Computed values

Ca2CoSn2 in C2/m / DFT (r2SCAN) / mean Bader charge (Ca): 1.36 e / mean Bader charge (Co): -0.41 e / mean Bader charge (Sn): -1.16 e
Ba2Pt2Ag in Immm / DFT (r2SCAN) / field gradient Vzz (Pt): 34.0 ×10²¹ V/m² / field gradient's asymmetry (Pt): 0.78
Ti5Ga2Ge in I4/mcm / DFT (r2SCAN) / Curie temperature: 160 K / mean field temperature: 345 K / Curie Weiss temperature: 342 K / spin wave stiffness: 106 meV Å² / exchange stiffness: 1.4 pJ/m
Ba4SrO5 in I4/m, Li_Sr center, growth conditions most conducive to defect formation / r2SCAN with HSE06 band edges / formation energy with Fermi level in mid gap: 0.38 eV
Ag2W2O7 in P-1 / GW (G0W0@r2SCAN) / calculated band gap: 3.24 eV
Sr2RhPtGa4 in Amm2 / DFT (r2SCAN) / field gradient Vzz (Pt): 19.9 ×10²¹ V/m² / field gradient's asymmetry (Pt): 0.34
ReP3 in Pnma, electrons / HSE06 + spin-orbit coupling / highest power factor over relaxation time (with a coefficient of at least 100 microvolt per K, 300 K): 5.3 ×10¹⁰ W/(m K² s)
Tb2Ti2O5S2 in I4/mmm, Nb on Ti's site, in the growth that favours it most / r2SCAN with HSE06 band edges (remark: further charges may be stable) / formation energy with Fermi level at valence band top (charge +1): -1.05 eV / formation energy with Fermi level at valence band top (charge 0): 0.84 eV
YAu4Zn2 in I4/mmm, 197Au Mössbauer spectrum / DFT (r2SCAN) / quadrupole splitting (Au): 1.41 mm/s / field gradient Vzz (Au): 11.5 ×10²¹ V/m² / field gradient's asymmetry (Au): 0.99
InNbO4 in P2/c, Nb_i center, growth conditions most conducive to defect formation / r2SCAN with HSE06 band edges / formation energy with Fermi level in mid gap: -0.88 eV
Ta4W3Fe in Pmmm / DFT (r2SCAN) / Neel temperature: 184 K / mean field temperature: 325 K / Curie Weiss temperature: 183 K / magnon bandwidth: 211 meV / fastest magnon speed: 33 km/s
AuZrF6 in P-1 / r2SCAN+rVV10 / field gradient Vzz (Au): -26.2 ×10²¹ V/m² / field gradient's asymmetry (Au): 0.07 / quadrupole coupling size (Au): 346 MHz / highest NQR line (Au): 173 MHz
Sr3TeS2 in Immm, Te_i center / hybrid DFT (HSE06) / transition level above valence band (+2/+1): 0.10 eV / transition level below conduction band (+2/+1): 2.55 eV / transition level above valence band (+1/0): 0.29 eV / transition level below conduction band (+1/0): 2.35 eV / transition level above valence band (0/-2): 2.22 eV / transition level below conduction band (0/-2): 0.43 eV
Sr3GaBi in C2/m / r2SCAN+rVV10 / states at the Fermi level per eV per atom of its element (Sr 4d): 0.18 / states at the Fermi level per eV per atom of its element (Ga 4s): 0.011 / states at the Fermi level per eV per atom of its element (Ga 4p): 0.46 / states at the Fermi level per eV per atom of its element (Bi 6s): 0.003 / states at the Fermi level per eV per atom of its element (Bi 6p): 0.081
Li2NbO3 in P-1 / DFT (r2SCAN) / plasma frequency: 0.32 eV / rms Fermi velocity: 1.48 ×10⁵ m/s / resistivity times mean free path: 786 ×10⁻¹⁶ Ω m² / lowest plasma frequency: 0.17 eV / highest plasma frequency: 0.46 eV / resistivity times mean free path along best axis: 381 ×10⁻¹⁶ Ω m²
NiPtTe4 in P2/m / r2SCAN+rVV10 / field gradient Vzz (Pt): 7.10 ×10²¹ V/m² / field gradient's asymmetry (Pt): 0.30
La3RuPt2Sn3 in P-62m / DFT (r2SCAN) / quadrupole coupling size (Ru): 13.6 MHz / highest NQR line (Ru): 4.09 MHz / field gradient Vzz (Pt): 45.0 ×10²¹ V/m² / field gradient's asymmetry (Pt): 0.00
Ni9GaAl2 in P4/mmm / r2SCAN + spin-orbit coupling / magnetic anisotropy constant: -0.0030 MJ/m³
NaHF2 in Pnnm, at a temperature of 300 K / DFT (r2SCAN) / lattice thermal conductivity (b): 4.6 W/(m K)
AuSc2NpO8 in C2/m, 197Au Mössbauer spectrum / DFT (r2SCAN) / quadrupole splitting (Au): 0.22 mm/s / field gradient Vzz (Au): 1.92 ×10²¹ V/m² / field gradient's asymmetry (Au): 0.81
ZnxRu1−xSe (x = 0.933) in F-43m, random alloy / DFT (r2SCAN) / mixing energy: 43.0 meV/atom / interaction parameter: 1.382 eV per shared site / net spin moment: 0.07 μB/atom / volume above Vegard's law: 0.7 %
normal spinel Mg2TiO4, V_Mg center / hybrid DFT (HSE06) / transition level above valence band (+4/+3): 0.15 eV / transition level below conduction band (+4/+3): 6.15 eV / transition level above valence band (0/-1): 1.46 eV / transition level below conduction band (0/-1): 4.84 eV
MnRh3 in Cmmm / r2SCAN + spin-orbit coupling / orbital moments (spins along c, Mn): 0.028 μB / orbital moments (spins along b, Mn): 0.022 μB
beta-La2WO6, W_La center, Wyck. 4a, frac. coords. 0.07 0.08 0.92, most defect-favoring growth limit / r2SCAN with HSE06 band edges (remark: further charges may be stable) / formation energy with Fermi level in mid gap: -1.02 eV